Computed values

At the r2SCAN+rVV10 level, 1T-TiS2 monolayer, free-standing, with adjacent upper-face and lower-face S vacancies at minimum separation and one Mn atom (adsorption site, 46-atom periodic sheet) shows a φ on the metal-atom side of 5.07 eV.